Relaxed structures from a DFT study of these cases:
- N on Si's site with added H near the interface of nitrided SiO2 on Si(001)
- N on Si's site near the interface of nitrided SiO2 on Si(001)

They can include metastable forms and reference structures, such as a clean host or a free molecule. Learned potentials proposed many of the starting structures, and made any amorphous part.

A periodic cell (H6N10O79Si168, charge +1, net moment 1 μB), relaxed in r2SCAN:
263
Lattice="12.1738 0 0 0 12.1738 0 0.1774 0.0424 29.7856" pbc="T T T"
O 0.761 5.764 0.144
O 4.873 9.839 0.173
O 7.229 2.573 0.323
Si 10.702 11.72 0.335
Si 1.621 0.283 0.373
Si 8.775 3.042 0.557
Si 4.051 5.372 0.562
Si 10.779 7.864 0.594
Si 6.369 10.362 0.613
Si 5.793 1.903 0.681
O 1.307 3.407 0.658
Si 8.499 6.983 0.728
Si 3.427 9.268 0.725
Si 0.087 6.331 1.568
Si 9.806 1.255 1.742
Si 1.426 2.2 1.757
Si 10.955 9.865 1.802
Si 4.869 3.654 1.917
Si 8.622 4.953 1.892
Si 3.772 7.281 1.881
Si 7.362 8.635 1.902
Si 6.116 0.025 2.017
Si 2.433 10.927 1.971
Si 11.658 1.829 3.111
Si 10.571 5.426 3.096
Si 1.856 6.741 3.129
Si 8.043 0.605 3.228
Si 6.753 4.307 3.211
Si 5.575 7.905 3.246
Si 9.182 9.271 3.245
Si 0.607 10.288 3.244
Si 3.095 2.952 3.264
Si 4.256 11.623 3.314
Si 9.87 7.313 4.448
Si 0.053 0.008 4.536
Si 11.068 3.636 4.531
Si 2.444 4.868 4.492
Si 7.392 2.458 4.551
Si 6.164 6.093 4.608
Si 1.268 8.492 4.586
Si 4.922 9.74 4.582
Si 3.715 1.227 4.702
Si 8.599 11.012 4.667
Si 9.224 3.067 5.904
Si 0.676 4.261 5.92
Si 4.284 5.471 5.886
Si 8.044 6.707 5.876
Si 11.621 7.897 5.918
Si 3.103 9.114 5.929
Si 1.851 0.598 5.967
Si 5.588 1.834 5.968
Si 6.753 10.354 5.956
Si 10.452 11.593 5.969
Si 9.826 1.251 7.291
Si 1.276 2.452 7.3
Si 4.93 3.674 7.283
Si 8.621 4.901 7.277
Si 0.066 6.085 7.285
Si 3.705 7.284 7.28
Si 7.406 8.507 7.281
Si 11.044 9.725 7.288
Si 2.49 10.929 7.297
Si 6.154 12.162 7.325
Si 8.007 0.6 8.636
Si 6.766 4.304 8.623
Si 5.546 7.899 8.621
Si 11.637 1.852 8.669
Si 3.108 3.051 8.653
Si 10.434 5.505 8.664
Si 1.889 6.686 8.659
Si 9.233 9.108 8.661
Si 0.69 10.297 8.665
Si 4.312 11.535 8.666
Si 7.387 2.45 9.942
Si 3.701 1.207 9.986
Si 11.053 3.697 10.018
Si 2.528 4.886 10.037
Si 6.156 6.115 10.021
Si 4.901 9.685 10.031
Si 8.601 10.934 9.989
Si 0.077 12.151 9.965
Si 9.86 7.307 10.082
Si 1.286 8.481 10.062
Si 1.888 0.553 11.344
Si 5.554 1.835 11.277
Si 9.2 3.086 11.309
Si 6.758 10.319 11.323
Si 10.448 11.522 11.32
Si 0.708 4.273 11.399
Si 4.342 5.53 11.422
Si 7.979 6.731 11.381
Si 11.695 7.889 11.51
Si 3.082 9.054 11.462
Si 9.833 1.224 12.569
Si 6.121 12.169 12.601
Si 1.325 2.402 12.673
Si 4.995 3.653 12.66
Si 8.544 4.873 12.705
Si 7.361 8.547 12.756
Si 11.042 9.775 12.8
Si 2.442 10.916 12.761
Si 0.167 6.02 12.9
Si 3.704 7.27 12.934
Si 7.987 0.645 13.835
Si 3.223 2.908 13.926
Si 11.652 1.769 13.971
Si 4.33 11.519 13.987
Si 6.754 4.255 14.11
Si 10.357 5.499 14.062
Si 9.179 9.188 14.106
Si 5.585 7.972 14.206
Si 0.648 10.386 14.241
Si 1.935 6.581 14.465
Si 10.842 3.546 15.242
Si 3.875 1.182 15.323
Si 7.48 2.376 15.315
Si 8.579 11.146 15.307
Si 9.728 7.299 15.411
Si 6.043 6.012 15.498
Si 5 9.899 15.533
Si 12.25 0.139 15.574
Si 1.181 8.537 15.65
H 0.212 4.119 15.745
N 2.501 5.392 15.784
Si 5.842 1.297 16.608
Si 1.493 4.268 16.647
Si 2.001 1.071 16.692
Si 9.411 2.408 16.719
Si 3.959 5.927 16.663
Si 7.833 6.956 16.735
Si 6.666 11.235 16.684
Si 10.164 12.193 16.713
Si 3.195 9.009 16.811
Si 11.348 8.092 16.906
H 10.776 9.467 16.945
O 1.812 2.718 17.014
O 3.781 7.492 17.036
O 7.179 8.481 17.026
O 0.876 4.983 17.941
O 2.303 0.17 18.04
H 5.614 1.879 17.956
O 9.035 3.248 18.106
O 3.939 5.179 18.119
N 7.212 10.819 18.345
N 9.985 11.376 18.256
N 3.041 9.633 18.44
O 0.439 10.57 18.384
Si 7.034 9.122 18.53
Si 1.972 10.94 18.82
Si 8.399 6.71 19.014
O 5.574 8.786 19.091
Si 8.487 11.687 19.102
Si 11.226 10.624 19.229
O 8.198 1.119 19.264
Si 11.167 7.506 19.256
O 8.152 8.309 19.396
Si 8.376 2.721 19.507
Si 0.837 5.268 19.545
O 7.122 5.884 19.535
Si 4.056 8.809 19.611
Si 3.738 5.639 19.69
N 9.932 6.233 19.668
O 0.401 6.822 19.736
O 6.896 3.319 19.843
O 3.666 7.247 19.866
N 10.98 9.061 20.06
O 11.847 4.345 20.176
O 2.305 5.027 20.159
O 1.979 11.146 20.417
O 11.345 11.743 20.414
Si 6.522 4.758 20.512
O 4.92 4.957 20.557
O 8.765 11.178 20.616
Si 10.355 4.812 20.677
N 9.378 3.321 20.794
O 4.003 9.651 20.993
Si 10.087 11.7 21.442
Si 2.894 10.639 21.654
Si 10.733 9.04 21.804
O 7.296 4.997 21.914
O 9.81 0.925 22.096
O 10.533 5.351 22.212
O 9.418 8.211 22.238
Si 9.29 2.426 22.318
O 3.475 11.987 22.316
O 10.484 10.521 22.443
O 12.027 8.479 22.599
O 2.115 9.771 22.753
O 7.828 2.262 23.033
O 5.845 0.52 23.102
O 10.368 3.036 23.334
Si 7.032 5.65 23.374
Si 11.002 4.505 23.524
O 5.436 5.523 23.463
O 7.42 7.218 23.513
Si 4.306 0.344 23.581
O 0.433 4.431 23.603
Si 0.937 9.12 23.626
Si 8.724 8.174 23.717
Si 6.988 1.244 24.001
O 2.897 5.245 24.016
O 3.861 1.8 24.172
O 8.375 9.657 24.3
O 7.8 4.785 24.51
O 7.936 0.092 24.569
Si 4.371 5.441 24.648
O 1.45 7.917 24.574
O 0.355 10.261 24.594
Si 1.572 4.644 24.723
H 9.638 7.53 24.653
O 4.141 11.414 24.753
O 10.374 5.068 24.897
O 10.285 11.441 25.104
Si 8.727 10.999 25.16
O 6.194 1.973 25.254
Si 4.637 2.478 25.457
O 4.67 4.1 25.51
O 4.524 6.806 25.497
O 1.879 3.302 25.561
Si 8.979 4.651 25.624
Si 11.658 10.92 25.768
O 1.078 5.663 25.851
Si 0.9 7.24 25.942
O 5.357 9.404 25.892
O 9.069 3.154 26.237
O 11.503 7.481 26.195
Si 4.355 10.664 26.154
Si 5.265 7.877 26.465
O 0.356 12.066 26.494
O 2.976 10.015 26.729
O 8.347 10.764 26.712
O 8.707 5.659 26.834
O 6.743 7.376 26.801
N 3.78 2.057 26.913
O 11.261 9.899 26.951
Si 2.293 2.94 27.087
O 1.698 7.785 27.223
O 9.22 8.201 27.255
Si 10.818 8.407 27.324
O 4.86 11.756 27.256
O 10.804 1.504 27.484
Si 8.15 7.015 27.484
Si 9.397 2.278 27.574
H 7.268 1.355 27.744
Si 2.865 8.742 27.737
Si 12.247 0.853 27.77
N 8.233 1.059 27.832
O 1.161 2.027 27.752
O 4.296 7.962 27.765
Si 4.214 0.851 28.057
O 2.342 4.254 28.058
Si 8.438 11.561 28.121
O 9.529 3.32 28.829
O 11.353 8.053 28.794
O 9.857 11.345 28.901
O 2.951 0.408 28.975
O 5.348 1.478 29.026
O 7.294 10.87 29.035
O 7.947 6.782 29.057
H 5.14 5.611 29.19
O 2.56 9.176 29.25
N 0.216 0.108 29.351
Si 2.106 4.697 29.617

A periodic cell (H6N10O79Si168, charge -2), relaxed in r2SCAN:
263
Lattice="12.1738 0 0 0 12.1738 0 0.1774 0.0424 29.7856" pbc="T T T"
O 0.735 5.757 0.127
O 4.865 9.861 0.162
O 7.22 2.594 0.29
Si 10.705 11.714 0.333
Si 1.626 0.282 0.376
Si 8.768 3.045 0.57
O 1.283 3.39 0.622
Si 4.023 5.38 0.556
Si 10.77 7.884 0.599
Si 6.367 10.37 0.607
Si 5.79 1.916 0.674
Si 8.491 6.999 0.725
Si 3.42 9.286 0.72
Si 0.062 6.333 1.56
Si 9.79 1.252 1.737
Si 1.406 2.204 1.751
Si 10.935 9.875 1.817
Si 4.849 3.663 1.905
Si 8.602 4.968 1.884
Si 3.744 7.294 1.871
Si 7.341 8.643 1.901
Si 6.105 0.038 2.005
Si 2.418 10.932 1.972
Si 11.636 1.845 3.104
Si 10.544 5.448 3.094
Si 1.822 6.759 3.122
Si 8.022 0.621 3.226
Si 6.729 4.33 3.201
Si 5.544 7.923 3.241
Si 0.586 10.308 3.25
Si 3.068 2.975 3.253
Si 9.151 9.289 3.251
Si 4.234 11.648 3.302
Si 12.196 0.03 4.534
Si 7.365 2.483 4.538
Si 11.035 3.654 4.528
Si 2.41 4.888 4.489
Si 9.833 7.33 4.451
Si 6.126 6.111 4.605
Si 1.227 8.507 4.59
Si 4.878 9.763 4.569
Si 3.684 1.251 4.694
Si 8.56 11.03 4.669
Si 9.187 3.088 5.903
Si 0.639 4.285 5.921
Si 4.245 5.496 5.889
Si 7.999 6.729 5.879
Si 11.573 7.921 5.926
Si 3.061 9.142 5.928
Si 6.696 10.386 5.944
Si 1.816 0.63 5.961
Si 5.556 1.872 5.955
Si 10.413 11.619 5.966
Si 6.11 0.031 7.31
Si 9.782 1.27 7.295
Si 1.233 2.476 7.305
Si 4.885 3.697 7.287
Si 8.571 4.916 7.277
Si 12.188 6.108 7.29
Si 3.653 7.311 7.281
Si 7.335 8.541 7.261
Si 10.988 9.756 7.293
Si 2.442 10.963 7.29
Si 7.955 0.629 8.641
Si 6.717 4.32 8.635
Si 5.494 7.927 8.621
Si 9.141 9.161 8.64
Si 4.266 11.596 8.643
Si 11.586 1.88 8.674
Si 3.061 3.083 8.661
Si 10.374 5.529 8.665
Si 1.835 6.718 8.663
Si 0.636 10.344 8.661
Si 12.205 0.016 9.988
Si 3.643 1.238 10.001
Si 7.323 2.459 9.964
Si 10.998 3.722 10.028
Si 2.463 4.913 10.045
Si 6.084 6.13 10.023
Si 9.748 7.358 10.03
Si 1.223 8.53 10.049
Si 4.852 9.75 9.99
Si 8.534 10.971 10.018
Si 5.484 1.866 11.309
Si 9.14 3.103 11.318
Si 6.675 10.348 11.348
Si 10.387 11.577 11.345
Si 1.823 0.634 11.382
Si 0.641 4.312 11.412
Si 4.279 5.54 11.429
Si 7.906 6.743 11.379
Si 11.563 7.945 11.42
Si 3.052 9.132 11.409
Si 9.81 1.278 12.624
Si 1.333 2.483 12.737
Si 4.845 3.636 12.705
Si 8.478 4.887 12.714
Si 6.022 12.186 12.651
Si 12.222 6.148 12.787
Si 3.6 7.346 12.841
Si 7.267 8.547 12.767
Si 10.972 9.799 12.79
Si 2.386 10.961 12.755
Si 7.925 0.669 13.837
Si 11.627 1.879 14.022
Si 10.315 5.464 14.036
Si 3.056 3.274 14.13
Si 6.665 4.23 14.088
Si 9.101 9.194 14.096
Si 4.213 11.567 14.083
Si 1.842 6.626 14.234
Si 5.468 7.944 14.205
Si 0.588 10.424 14.237
Si 3.73 1.33 15.306
Si 7.411 2.378 15.342
Si 8.503 11.155 15.3
Si 11.016 3.681 15.414
Si 9.66 7.271 15.357
Si 5.946 5.966 15.507
Si 1.154 8.524 15.522
Si 12.205 0.162 15.55
H 0.644 5.093 15.574
Si 4.897 9.849 15.574
N 0.22 4.394 16.209
Si 5.729 1.294 16.582
Si 10.115 0.041 16.674
Si 9.386 2.47 16.655
Si 7.787 6.893 16.709
Si 6.581 11.222 16.678
Si 1.943 0.979 16.785
O 2.821 4.706 16.841
Si 11.326 8.07 16.789
Si 3.119 8.831 16.838
H 10.742 9.434 16.944
Si 4.07 5.739 16.984
O 7.159 8.431 17.015
O 3.551 7.274 17.103
Si 1.427 4.026 17.362
O 1.577 2.406 17.545
H 5.575 1.848 17.958
O 2.409 12.101 17.973
O 8.976 3.24 18.103
N 9.969 11.346 18.223
O 0.443 10.486 18.341
N 7.189 10.786 18.34
O 4.58 5.405 18.502
Si 7.047 9.08 18.507
N 3.011 9.45 18.498
Si 1.978 10.786 18.805
Si 8.436 6.66 18.998
Si 11.256 7.395 19.103
O 5.597 8.715 19.099
Si 11.218 10.545 19.148
Si 8.479 11.652 19.071
O 8.195 1.083 19.296
Si 1.008 5.064 19.429
O 0.511 6.645 19.421
O 8.191 8.272 19.357
Si 8.38 2.688 19.503
N 10.005 6.166 19.607
O 7.231 5.86 19.704
Si 4.103 8.783 19.679
O 6.924 3.29 19.956
Si 3.932 5.69 19.958
N 11.048 8.951 19.984
O 11.951 4.298 20.207
O 2.459 5.035 20.203
O 3.756 7.285 20.204
O 1.957 11.066 20.407
O 11.358 11.655 20.355
Si 10.439 4.765 20.626
O 8.772 11.128 20.592
Si 6.614 4.728 20.654
N 9.446 3.268 20.767
O 5.036 4.974 20.918
O 4.108 9.764 20.986
Si 10.112 11.633 21.386
Si 2.917 10.646 21.633
Si 10.793 8.966 21.712
O 7.434 4.92 22.05
O 9.871 0.856 22.081
O 10.573 5.308 22.18
O 9.482 8.147 22.204
Si 9.361 2.369 22.275
O 3.427 12.018 22.322
O 10.52 10.441 22.376
O 12.093 8.444 22.543
O 2.191 9.738 22.752
O 7.9 2.211 23.019
O 5.845 0.541 23.059
O 10.427 2.985 23.313
Si 11.032 4.468 23.487
O 5.518 5.587 23.541
Si 7.118 5.627 23.459
Si 4.313 0.352 23.556
O 0.467 4.418 23.594
O 7.557 7.178 23.607
Si 0.968 9.113 23.581
Si 8.85 8.158 23.704
Si 7.009 1.228 23.963
O 2.947 5.232 23.999
O 3.872 1.799 24.172
O 8.452 9.633 24.286
O 0.366 10.278 24.52
O 7.906 0.042 24.551
O 7.797 4.741 24.63
H 9.822 7.581 24.625
O 1.446 7.934 24.582
Si 1.612 4.636 24.699
Si 4.405 5.445 24.664
O 4.198 11.41 24.729
O 10.398 5.033 24.865
Si 8.755 10.987 25.137
O 10.302 11.472 25.07
O 6.217 1.964 25.221
Si 4.663 2.471 25.448
O 1.908 3.296 25.545
O 4.696 4.093 25.514
O 4.494 6.802 25.543
Si 9.039 4.628 25.66
Si 11.677 10.92 25.709
O 1.133 5.659 25.831
Si 0.931 7.231 25.946
O 5.398 9.393 25.887
Si 4.389 10.657 26.13
O 11.537 7.424 26.246
O 9.133 3.132 26.266
Si 5.293 7.868 26.471
O 0.378 12.042 26.472
O 3.007 10 26.687
O 8.383 10.759 26.694
O 6.768 7.326 26.768
N 3.799 2.049 26.903
O 8.803 5.654 26.869
O 11.274 9.875 26.866
Si 2.308 2.93 27.074
O 1.747 7.77 27.218
O 9.234 8.201 27.232
O 4.869 11.748 27.245
Si 10.833 8.405 27.315
O 10.82 1.46 27.485
Si 8.179 7.003 27.475
Si 9.427 2.25 27.601
O 1.173 2.005 27.715
Si 2.899 8.749 27.727
Si 12.269 0.821 27.758
N 8.252 1.04 27.849
H 7.288 1.35 27.827
O 4.343 7.991 27.783
O 2.337 4.243 28.046
Si 4.224 0.843 28.052
Si 8.456 11.538 28.115
O 9.559 3.297 28.847
O 11.355 8.12 28.8
O 9.877 11.31 28.886
O 2.958 0.411 28.968
O 5.364 1.472 29.009
O 7.94 6.806 29.045
O 7.301 10.848 29.015
H 5.097 5.618 29.17
O 2.57 9.209 29.224
N 0.228 0.089 29.338
Si 2.085 4.693 29.607

A periodic cell (H6N10O79Si168, charge +2), relaxed in r2SCAN:
263
Lattice="12.1738 0 0 0 12.1738 0 0.1774 0.0424 29.7856" pbc="T T T"
O 0.763 5.772 0.145
O 4.872 9.846 0.177
O 7.23 2.58 0.328
Si 10.703 11.726 0.331
Si 1.62 0.288 0.368
Si 8.776 3.048 0.554
Si 4.051 5.38 0.559
Si 10.779 7.871 0.594
Si 6.369 10.369 0.61
Si 5.793 1.907 0.677
O 1.307 3.418 0.663
Si 8.5 6.987 0.727
Si 3.425 9.274 0.722
Si 0.089 6.339 1.565
Si 9.807 1.26 1.739
Si 1.426 2.205 1.753
Si 10.953 9.871 1.803
Si 4.868 3.66 1.913
Si 8.624 4.959 1.894
Si 3.773 7.287 1.88
Si 7.361 8.641 1.899
Si 6.116 0.031 2.017
Si 2.43 10.933 1.971
Si 11.657 1.836 3.109
Si 10.573 5.435 3.098
Si 1.856 6.748 3.127
Si 8.044 0.612 3.224
Si 6.752 4.313 3.207
Si 5.575 7.912 3.244
Si 9.18 9.277 3.243
Si 0.604 10.296 3.244
Si 3.095 2.959 3.26
Si 4.254 11.629 3.31
Si 0.048 0.017 4.537
Si 7.392 2.465 4.547
Si 11.067 3.642 4.529
Si 2.443 4.875 4.489
Si 9.87 7.323 4.451
Si 6.164 6.099 4.605
Si 1.266 8.5 4.585
Si 4.92 9.748 4.58
Si 3.713 1.233 4.698
Si 8.597 11.018 4.664
Si 9.222 3.074 5.902
Si 0.676 4.27 5.916
Si 4.284 5.479 5.882
Si 8.042 6.714 5.875
Si 11.622 7.909 5.922
Si 3.101 9.121 5.926
Si 1.85 0.606 5.963
Si 5.587 1.84 5.962
Si 6.751 10.359 5.953
Si 10.445 11.6 5.971
Si 9.816 1.262 7.295
Si 1.273 2.459 7.295
Si 4.93 3.68 7.277
Si 8.621 4.907 7.274
Si 0.064 6.093 7.283
Si 3.705 7.292 7.277
Si 7.405 8.515 7.279
Si 11.044 9.74 7.297
Si 2.487 10.938 7.294
Si 6.151 12.171 7.321
Si 7.995 0.605 8.643
Si 3.106 3.06 8.644
Si 6.762 4.312 8.619
Si 5.545 7.908 8.618
Si 11.634 1.861 8.663
Si 10.431 5.514 8.661
Si 1.887 6.697 8.653
Si 9.231 9.114 8.66
Si 0.697 10.311 8.674
Si 4.312 11.537 8.659
Si 3.698 1.215 9.977
Si 7.383 2.468 9.951
Si 11.046 3.701 10.01
Si 2.526 4.892 10.026
Si 6.16 6.125 10.016
Si 4.9 9.693 10.031
Si 8.599 10.941 9.989
Si 0.071 12.172 9.976
Si 9.855 7.314 10.08
Si 1.283 8.489 10.063
Si 5.543 1.817 11.281
Si 9.202 3.09 11.313
Si 6.76 10.316 11.322
Si 10.445 11.524 11.323
Si 1.908 0.549 11.351
Si 0.702 4.29 11.383
Si 4.334 5.549 11.406
Si 7.979 6.736 11.381
Si 11.69 7.893 11.506
Si 3.083 9.055 11.458
Si 9.832 1.225 12.572
Si 6.13 12.166 12.609
Si 1.292 2.425 12.681
Si 5.027 3.693 12.66
Si 8.552 4.878 12.703
Si 7.362 8.549 12.759
Si 11.036 9.774 12.798
Si 2.438 10.911 12.77
Si 0.159 6.021 12.892
Si 3.706 7.275 12.935
Si 7.993 0.644 13.846
Si 3.291 2.762 13.825
Si 11.643 1.752 13.992
Si 4.335 11.509 13.98
Si 6.78 4.261 14.127
Si 10.358 5.497 14.065
Si 9.18 9.185 14.11
Si 5.584 7.978 14.205
Si 0.643 10.363 14.242
Si 1.938 6.553 14.446
Si 10.839 3.543 15.249
Si 7.489 2.373 15.325
Si 8.577 11.139 15.315
Si 3.885 1.167 15.373
Si 9.733 7.296 15.414
Si 6.055 6.021 15.501
Si 12.242 0.109 15.58
Si 1.173 8.507 15.646
Si 4.992 9.896 15.558
N 2.535 5.284 15.71
H 0.194 4.116 15.755
Si 5.866 1.295 16.632
Si 1.488 4.249 16.645
Si 3.965 5.882 16.64
Si 1.975 1.046 16.701
Si 9.415 2.402 16.735
Si 7.844 6.96 16.744
Si 6.669 11.226 16.701
Si 10.159 12.181 16.727
Si 3.177 8.979 16.811
Si 11.346 8.086 16.914
H 10.785 9.466 16.929
O 1.79 2.696 17.001
O 3.731 7.443 16.995
O 7.193 8.489 17.024
O 0.902 5.012 17.918
O 2.307 0.144 18.034
H 5.607 1.884 17.971
O 9.039 3.246 18.112
O 3.933 5.145 18.099
N 9.981 11.361 18.261
N 3.027 9.601 18.436
O 0.433 10.56 18.383
N 7.208 10.812 18.356
Si 7.031 9.115 18.536
Si 1.968 10.914 18.824
Si 8.397 6.704 19.025
O 5.56 8.77 19.06
Si 8.487 11.68 19.114
Si 11.225 10.614 19.24
O 8.201 1.113 19.254
Si 11.165 7.502 19.267
O 8.14 8.3 19.407
Si 8.379 2.713 19.516
Si 0.838 5.266 19.535
O 7.121 5.863 19.52
Si 4.051 8.788 19.609
Si 3.739 5.614 19.676
N 9.932 6.229 19.668
O 0.403 6.817 19.734
O 6.898 3.304 19.845
O 3.668 7.222 19.84
O 11.842 4.333 20.136
O 2.304 5.008 20.143
N 10.978 9.054 20.067
O 1.984 11.125 20.416
O 11.345 11.739 20.416
Si 6.524 4.745 20.513
O 4.92 4.938 20.541
O 8.767 11.174 20.626
Si 10.361 4.801 20.672
N 9.382 3.315 20.796
O 4.005 9.63 20.986
Si 10.091 11.697 21.452
Si 2.903 10.623 21.658
Si 10.737 9.034 21.818
O 7.297 5.001 21.909
O 9.814 0.924 22.097
O 10.556 5.342 22.199
O 9.423 8.205 22.246
Si 9.292 2.423 22.327
O 3.486 11.974 22.308
O 10.489 10.517 22.449
O 12.036 8.476 22.601
O 2.128 9.755 22.756
O 7.827 2.261 23.031
O 5.848 0.516 23.1
O 10.371 3.036 23.337
Si 7.029 5.651 23.374
Si 11.01 4.504 23.523
O 5.434 5.52 23.457
O 7.415 7.219 23.509
Si 4.309 0.338 23.58
O 0.44 4.426 23.603
Si 0.944 9.116 23.633
Si 8.72 8.173 23.724
Si 6.988 1.241 24.001
O 2.897 5.249 24.019
O 3.862 1.794 24.168
O 8.376 9.659 24.3
O 7.801 4.787 24.505
O 7.942 0.094 24.564
Si 4.373 5.439 24.648
O 1.449 7.915 24.584
O 0.362 10.267 24.59
Si 1.575 4.643 24.725
H 9.629 7.527 24.663
O 4.141 11.408 24.75
O 10.375 5.075 24.887
O 10.288 11.44 25.102
Si 8.729 11 25.16
O 6.194 1.969 25.253
Si 4.636 2.475 25.454
O 4.672 4.097 25.505
O 4.533 6.802 25.498
O 1.883 3.3 25.562
Si 8.983 4.658 25.62
Si 11.663 10.923 25.765
O 1.073 5.658 25.855
O 5.357 9.402 25.893
Si 0.897 7.235 25.951
O 9.074 3.161 26.235
O 11.501 7.478 26.203
Si 4.353 10.661 26.152
Si 5.267 7.876 26.468
O 0.358 12.071 26.492
O 2.974 10.012 26.727
O 8.347 10.769 26.711
O 8.714 5.668 26.828
O 6.746 7.38 26.807
N 3.782 2.056 26.913
O 11.269 9.902 26.948
Si 2.296 2.94 27.087
O 1.697 7.778 27.231
O 9.221 8.209 27.265
Si 10.82 8.413 27.326
O 4.859 11.754 27.255
O 10.806 1.51 27.487
Si 8.154 7.019 27.484
Si 9.399 2.284 27.57
H 7.27 1.359 27.723
Si 2.864 8.739 27.736
Si 12.249 0.859 27.766
N 8.234 1.066 27.829
O 1.165 2.029 27.758
O 4.296 7.961 27.767
Si 4.215 0.85 28.055
O 2.346 4.256 28.059
Si 8.438 11.568 28.118
O 9.53 3.326 28.828
O 11.357 8.065 28.799
O 9.857 11.352 28.901
O 2.954 0.409 28.978
O 5.35 1.477 29.026
O 7.295 10.878 29.035
O 7.952 6.777 29.058
H 5.146 5.622 29.193
N 0.216 0.111 29.35
O 2.56 9.179 29.25
Si 2.106 4.703 29.614
